DFT results

Q: What does PET-OMat-S (machine-learned potential) give for tetragonal ordered Hf0.2Zr0.8C (I4/mmm, #139) (remark: without LO-TO splitting)?
A: The highest phonon wavenumber at q = 0 (without LO–TO splitting) is 587 cm^-1.

Task: estimate the PBEsol result for monoclinic Mg2Au9 (C2/m, #12) (remark: without LO-TO splitting).
Answer: highest phonon wavenumber at q = 0 (without LO–TO splitting) 244 cm^-1